Calculated properties

## Ti3Ba4SiO12 (R-3m)
r2SCAN results
mean atomic volume: 13.1 Å^3/atom

## CrBeO2 (P42/mmc)
r²SCAN+U results
net magnetization: 0.00 Bohr magnetons per atom